r²SCAN+rVV10 run on (101) surface of α-cristobalite SiO2 with 4.9 Q³ silanols/nm², band of the symmetric Ru-C stretch of CH bonded to two C and Ru (mixed with the skeletal bend at Ru bonded to seven C and O; one mode per cell) at the reacting site before the step O-Ru(C5H5)(CO)2* + H2O → O-Ru(OH)(CO)2* + CpH (earlier: RuCpEt(CO)2 binds at O-H and loses Et as C2H6), cell area 1.6 nm² finished: average bond length for the stretching mode = 2.289 Å, Cartesian force constant of the bonded pair projected onto the bond axis = 3.6 eV/Å²